Computed values

[LC-ωPBE-D3(BJ)/SMD//B3LYP-D4] splitting of the Si–Si bond of the Si model cluster SiH3-SiH3 on reaction with the NH2O⁻ anion under aqueous conditions, associative attack at 1 molar etchant, with 3 more water molecules included explicitly (remark: this method missed its lab check): Gibbs energy of the reactant complex relative to the separated reactants (25 °C) = 24.1 kJ/mol, Gibbs energy of the first intermediate relative to the separated reactants (adduct, 25 °C) = 13.7 kJ/mol, Gibbs energy of the second intermediate relative to the separated reactants (with the bond broken and a new group on the center, 25 °C) = 60.6 kJ/mol, Gibbs energy of the third transition state relative to the separated reactants (H transfer, 25 °C) = 55.0 kJ/mol, Gibbs energy of the product complex relative to the separated reactants (25 °C) = -66.4 kJ/mol
[G0W0@ωB97X-D3(BJ)//ωB97X-D3(BJ)] gaseous GeCl3(OPh), name: trichloro(phenoxy)germane: binding energy of occupied level 1 (counted from the highest, with levels of like energy grouped) = 9.1 eV, binding energy of occupied level 2 (counted from the highest, with levels of like energy grouped) = 9.5 eV, binding energy of occupied level 3 (counted from the highest, with levels of like energy grouped) = 11.5 eV, binding energy of occupied level 4 (counted from the highest, with levels of like energy grouped) = 12.2 eV, binding energy of occupied level 5 (counted from the highest, with levels of like energy grouped) = 12.5 eV, binding energy of occupied level 6 (counted from the highest, with levels of like energy grouped) = 12.7 eV
[HSE06 ΔSCF on r2SCAN+rVV10 geometries] clean GaN(10-10), C atom (bonded to 3 H and C) of intact adsorbed Pt(MeCp)Me3, coverage = 1.01/nm2 (remark: its lab check passed, but had no case like this; partly dissociated, with a bond stretched by over 18%; at best metastable, as a reacted form is lower): core-level C 1s binding energy (from the vacuum level of the adsorbate-free surface, calibrated to one measured line) = 290.10 eV
[detailed balance with unit sticking on optB88-vdW//rev-vdW-DF2] Ir(CH2CHCH2)(CO)3* on Ir(100) (remark: the same calculation in rev-vdW-DF2 missed its lab check on binding energies): log10 of the desorption rate constant in s⁻¹ (200 °C) = -33.0, log10 of the desorption rate constant in s⁻¹ (300 °C) = -23.8, log10 of the desorption rate constant in s⁻¹ (400 °C) = -17.4
[HSE06] α-quartz SiO2 (space group P3221), Al on Si's site next to S on O's site, charge +2, spin 1/2, about C1 symmetry, nucleus: O with 1 Si at 1.61 Å and 1 Al at 1.68 Å, 2.82 Å from the atom with the most spin: principal ¹⁷O hyperfine value (smallest in size) = -8.09 MHz, principal ¹⁷O hyperfine value (middle in size) = -8.18 MHz, principal ¹⁷O hyperfine value (largest in size) = -23.9 MHz, core-polarization part of the isotropic ¹⁷O hyperfine coupling = 3.95 MHz
[HSE06 on r2SCAN geometries] amorphous In-Ga oxide (In:Ga = 1:5), Ga atom (neighbours O at 1.87, 1.87 and 1.89 Å; nearest metal In at 2.95 Å; 1.66 Å from the defect) with the most spin in its sphere at an O vacancy holding one H (charge 0; as H on metal; the missing O was bonded to 1 In and 2 Ga; nearest metals Ga at 1.7 Å, In at 1.9 Å, Ga at 2.3 Å, Ga at 3.3 Å and In at 3.4 Å) (remark: a learned potential made the glass; this form is never the stable one in HSE06): net s spin on the atom (in its PAW sphere) = 0.153 electrons, net p spin on the atom (in its PAW sphere) = 0.109 electrons, net d spin on the atom (in its PAW sphere) = 0.010 electrons
[LAK on r2SCAN geometries] indium zinc oxide (amorphous, 1 In per 2 Zn), O atom (neighbours Zn at 2.07 Å (which has 4 O), Zn at 2.12 Å (4 O), In at 2.16 Å (5 O), In at 2.20 Å (5 O); 3.0 Å from the defect) at an O vacancy holding one H (charge +1; as H on metal; the missing O was bonded to 1 In and 3 Zn; nearest metals Zn at 1.9 Å, Zn at 2.0 Å, In at 2.3 Å, Zn at 2.6 Å and Zn at 3.4 Å) (remark: such values missed their lab check; a learned potential made the glass): quadrupole coupling C_Q of ¹⁷O = -3.00 MHz, field-gradient asymmetry η = 0.32
[HSEsol] zincite (ZnO), (Ga_Zn + V_Zn) complex, lowest-energy configuration for each charge state (remark: not checked against measurements): transition level above valence band (+1/0) = 0.35 eV, pressure coefficient of the transition level's height above the valence band (+1/0) = -18 meV/GPa, pressure coefficient of the transition level's depth below the conduction band (+1/0) = 33 meV/GPa
[r2SCAN ΔSCF on r2SCAN+rVV10 geometries] pristine monoclinic HfO2(001), C atom (in C5H7O2; bonded to O and 2 C; one of 2 alike) of reacted acetylacetone (enol) (split into C5H7O2 (on Hf) and H (on O)), coverage = 0.95/nm2 (remark: not checked against measurements; the surface is metastable, as it has a lower form; other products may be lower; less sure, as electrons probably drifted into a level that the hole pulls down): core-level C 1s binding-energy shift (relative to C bonded to O and 2 C in gaseous Hacac, C-O 1.25 Å, C-C 1.43 to 1.50 Å) = 0.26 eV, final-state (screening) part of the C 1s shift (relative to C bonded to O and 2 C in gaseous Hacac, C-O 1.25 Å, C-C 1.43 to 1.50 Å) = -1.50 eV
[DD-PBE0 on HSE06 geometries] wurtzite AlN (space group P63mc), Zr on Al's site next to Zr on Al's site, charge +1, spin 1/2, about Cs symmetry, nucleus: Zr with 4 N at 2.04 to 2.09 Å, part of the defect and with the most spin, mean of 2 alike (remark: not checked against measurements): quadrupole coupling eQVzz/h of ⁹¹Zr = 35.6 MHz
[rev-vdW-DF2 on r2SCAN+rVV10 geometries] TiSi2O6 in non-crystalline form, one triplet O2 molecule, at one cell's bottleneck, in a ring of 1 Ti, 7 Si and 8 O atoms, centred 1.69 Å from the nearest atom of the undisturbed glass, closest contact O to O 2.51 Å (remark: not checked against measurements; a learned potential made the glass; the search can miss sites where the gas takes an electron or reacts): barrier to permeation (highest point of the easiest path through the glass, relative to the free gas) = 0.83 eV, barrier to diffusion (highest point of the easiest path through the glass, relative to the lowest site) = 1.14 eV
[r2SCAN+rVV10//rev-vdW-DF2] the reaction TiCl4* → TiCl3* + Cl* on Al-terminated γ-TiAl(110) precovered with 6.6 C2H5 per nm², 1.37 nm² cell (remark: the same calculation in rev-vdW-DF2 missed its lab check on clean surfaces' barriers; the surface itself rearranges; the energy of spin polarization is rev-vdW-DF2's; the program warned about an electronic state; an adsorbed state may be short-lived; the saddle has no imaginary mode on a rigid slab; the layer rearranges into a higher form than its reference, and a lower one may exist; may include a further rebuilding of the surface; the slab's lower magnetic state isn't used): activation barrier from the adsorbed reactant = 1.80 eV
[HSE06-D3(BJ)//r2SCAN+rVV10] +1.5% biaxially strained Si(001)-2×1 with H termination, neutral Sb atom on Si's site, calculated in a cell of 2.44 square nanometers (remark: its electronic state is in doubt; its k-points omit Γ, so the gap may be too wide): theoretical gap of the thin slab with its surface states (with Sb in the top atomic layer) = 0.13 eV, highest occupied level of the slab (with Sb in the top atomic layer, relative to vacuum) = -3.47 eV, lowest unoccupied level of the slab (with Sb in the top atomic layer, relative to vacuum) = -3.35 eV, theoretical gap of the thin slab with its surface states (with Sb in the second atomic layer) = 0.13 eV, highest occupied level of the slab (with Sb in the second atomic layer, relative to vacuum) = -3.59 eV, lowest unoccupied level of the slab (with Sb in the second atomic layer, relative to vacuum) = -3.46 eV
[HISS] monoclinic ZrO2 (space group P21/c), interstitial N, net spin 1 μB at charge +4 and 0 μB at charge +3, in a metastable form at charge +3 (remark: one charge is never the lowest (negative U); such values missed their lab check): vertical emission energy if radiative (electron capture at charge +4) = 2.83 eV
[LDA] (Be, Zr)-codoped AlN in the rocksalt structure (16.7% and 16.7% of cation sites, respectively), σ = 0, single SQS configuration, Al32Be8Zr8N48 (remark: not checked against measurements): lattice constant a = 4.125 Å
[PBE0-D3(BJ)/SMD//B3LYP-D4] aqueous cleavage of the Ge-Si bond of Ge(OH)-Si at a corner of a ten-atom cage cut from silicon and capped with H, as on a (111) face, with Si elsewhere (a cluster model of SiGe) by OH⁻, associative attack at 1 molar etchant, with 3 more water molecules included explicitly (remark: this method missed its lab check; the change with temperature is unreliable; ωB97M-V's barriers for Ge and SiGe are far above those from measured etch rates): log10 of the Eyring rate per bond in s⁻¹ (80 °C, 1 mol/L of etchant) = -2.9
[BEEF-vdW on rescaled rev-vdW-DF2 geometries] Si/Ru(10-15) (stepped surface), 1.0 Si/nm², most stable site (remark: the same calculation in rev-vdW-DF2 missed its lab check on pure metals): adsorption energy (Si taken from solid Si, negative if exothermic) = -1.89 eV
[DD-PBE0 on HSE06 geometries] 4H-SiC (space group P63mc), Au on Si's site, 4H polytype, charge -1, spin 1, on the hexagonal site of Si, about Cs symmetry, nucleus: Si with 4 C at 1.83 to 1.89 Å, 3.16 Å from the atom with the most spin, mean of 2 alike (remark: the ground state is unsure): net spin on the atom (in its Voronoi cell) = 0.004 electrons
[r2SCAN+rVV10] (10-10) surface of LaCl3, reaction La* + en(g) → La(en)* (en = ethylenediamine) at a top La atom (originally bonded to 8 Cl), simulation cell with a 1.96 nm² cross-section parallel to the surface (remark: not checked against measurements): reaction energy of the ligand's uptake = -1.93 eV
[r²SCAN] V_N–F complex near the Si3N4/polar GaN interface, GaN(0001)/a-Si3N4, Ga face, interface 1, distance 1.5 Å into a-Si3N4 (remark: one site in one model; a metastable level in HSE06; the glass itself may hold the carrier; the defect moves or rebonds away from this site; the same calculation in HSE06 missed its lab check): transition level above valence band of GaN (+2/+1) = 1.38 eV
[LAK on r2SCAN geometries] amorphous In-Ga oxide (In:Ga = 1:2), Ga atom (bonded to 5 O at 1.86 to 2.05 Å), defect-free, quenched sample 6 (remark: such values missed their lab check; a learned potential made the glass): quadrupole coupling C_Q of ⁷¹Ga = 22.3 MHz
[r²SCAN] O vacancy with added NH near the interface of SiO2 on Si0.5Ge0.5(001) strained to Si, 0.3 Å deep in Si0.5Ge0.5, measured from interface 1 (remark: one site in one model; not checked against measurements): binding energy (positive if bound) relative to a free NH radical (charge 0 before and after) = 6.21 eV, binding energy (positive if bound) relative to a free NH radical (Fermi level at the VBM of Si0.5Ge0.5) = 6.21 eV, binding energy (positive if bound) relative to a free NH radical (Fermi level at mid-gap of Si0.5Ge0.5) = 6.21 eV, binding energy (positive if bound) relative to a free NH radical (Fermi level at the CBM of Si0.5Ge0.5) = 6.21 eV
[optB86b-vdW on r2SCAN geometries] cubic NiSi2 (space group No. 225), Ga_i migration (remark: not checked against measurements): migration barrier (in all three dimensions) = 1.28 eV, solution energy at the highest saddle (against bulk Ga) = 4.92 eV
[HSE06] V_N carrying 2 extra H atoms near the Al2O3/GaN(0001) heterointerface, Ga-face GaN(0001)/Al2O3, interface no. 1, 1.5 Å on the GaN side (remark: one site in one model; the defect moves or rebonds away from this site; includes a wider rearrangement of the stack; not checked against measurements): binding energy (positive if bound) relative to 2 free H atoms (charge +2 before and after) = 3.55 eV, binding energy (positive if bound) relative to 2 free H atoms (charge +1 before and after) = 3.34 eV, binding energy (positive if bound) relative to 2 free H atoms (Fermi level at the CBM of GaN) = 3.98 eV
[DLPNO-CCSD(T)/CBS//B3LYP-D4 plus ωB97M-V/SMD solvation] aqueous reaction SiF3-N(SiH3)2 + HF2⁻ (Si–N scission, SiN_x cluster model), etchant 1 mol dm⁻³, 1 additional explicit solvent water, associative mechanism (remark: this method missed its lab check; no saddle was found, so a constrained structure stands in for it; in ωB97M-V/SMD it lies below a neighboring minimum, so is no barrier from that side; with so few waters the separated reactants lie too high, so the etchant seems too reactive): Gibbs energy of the first transition state relative to the separated reactants (Si-F forms, 25 °C) = 35.3 kJ/mol
[r²SCAN] P21/c ZrO2 with 3.12% of the cations replaced by Ge and 3.12% by Ce, σ = 0, single SQS configuration, Zr30GeCeO64 (remark: not checked against measurements): energy relative to the polar Pca21 phase = -40.6 meV per formula unit
[r2SCAN+rVV10] germanium (001) (clean, 2x1 reconstruction), band of the antisymmetric deformation of GeH3 bonded to Ge (2 modes per cell) at the reacting site after the step GeH4(g) → GeH3* + H* (at the two atoms of one dimer (bare Ge and bare Ge)), cell covering 2.6 square nanometres (remark: the product may have lower forms): harmonic wavenumber (intensity-weighted mean) = 878 cm-1, harmonic wavenumber with D in place of H = 624 cm-1
[PBEsol] Mo(110), with half a layer of O in threefold hollows (2×1), band of the scissor of NH2 bonded to two Mo (one mode per cell) at the reacting site after the step NH3 → NH2* + H* (NH3 dissociates at a bond to H), 1.1 nm² cell (remark: such values missed their lab check in r2SCAN+rVV10; the product may have lower forms): harmonic wavenumber = 1477 cm-1
[CCSD(T)//ωB97X-D3(BJ)] gas-phase ligand exchange between GeH2Cl2 and AlH3 to form GeH3Cl and AlH2Cl (remark: not checked against measurements): reaction enthalpy at 298 K = -96.5 kJ/mol
[optB88-vdW//rev-vdW-DF2] CHOH/NiAl(100) (Al-terminated) (remark: the same calculation in rev-vdW-DF2 missed its lab check): formation energy (against CH4(g), H2O(g) and H2(g)) = 0.70 eV
[binary-encounter-Bethe (BEB) theory on G0W0 levels//ωB97X-D3(BJ)] gaseous SiH2F2, name: difluorosilane (remark: this method missed its lab check): peak total electron-impact ionization cross section = 5.45 Å²
[HSE06] near-interfacial V_O defect with one S atom added, a-Al2O3 on a-InGaZnO4, 2.4 angstroms inside the InGaZnO4 (amorphous) from interface 1 (remark: one site in one model; the passivant doesn't stay bonded at the defect; this method missed its lab check): isotropic S-33 hyperfine coupling of the atom with the most spin (charge state +5) = 37.9 MHz